DFT results

DFT (LDA) run on (001) ordered Si0.5Ge0.5 surface (C2/m, No. 12), d_slab = 20.1 Å, hydrogen termination finished: ionization potential = 4.3 eV
DFT (LDA) run on (010) YTaO4 surface (P2/c, No. 13), 5.4 Å slab finished: ionization potential = 8.0 eV
optB88-vdW run on (110) Si surface, d_slab = 7.7 Å, hydrogen termination finished: ionization potential = 5.0 eV
DFT-PBEsol run on (11-20) CdZnNF surface (P3m1, No. 156), 5.1 Å slab finished: ionization potential = 4.9 eV
DFT-PBEsol run on (11-20) AgInTe2 surface (R3m, No. 160), 4.4 Å slab finished: ionization potential = 4.7 eV
DFT (LDA) run on (110) ordered Ge0.5Si0.5O2 surface (I41md, No. 109), 8.6 Å slab finished: ionization potential = 8.8 eV
DFT-PBEsol run on ZrO2 (P42/nmc), (100) surface, 7.2 Å film finished: ionization potential = 5.9 eV
DFT-PBEsol run on (100) Ag2S surface (Cmcm, No. 63), 9.3 Å slab finished: ionization potential = 5.6 eV
DFT (r2SCAN) run on (110) GaNbO4 surface (C2/m, No. 12), 3.6 Å slab finished: ionization potential = 7.8 eV
rev-vdW-DF2 run on GeSb2Se2Te2 (R3m, No. 160), atomically thin sheet, layer number N = 1 (remark: doubtful) finished: ionization potential = 5.9 eV
hybrid DFT (HSE06) run on (11-20) MgHgZnTe3 surface (P3m1, No. 156), 4.5 Å slab finished: ionization potential = 5.9 eV
DFT-PBEsol run on antifluorite Rb2Se (Fm-3m), (111) surface, 4.6 Å film finished: ionization potential = 3.1 eV
HSE06@PBE run on (100) ordered In0.5Ga0.5P surface (Pmn21, No. 31), 4.0 Å slab finished: ionization potential = 5.9 eV
DFT-PBEsol run on Al3BiAsSb (P3m1), (11-20) surface, 4.3 Å film finished: ionization potential = 5.1 eV
PBE+D4 run on Ga2AlAs3 (P3m1), (11-20) surface, 8.1 Å film finished: ionization potential = 5.0 eV
DFT-PBE run on (100) TiSiO4 surface (Cmmm, No. 65), 6.3 Å slab finished: ionization potential = 7.8 eV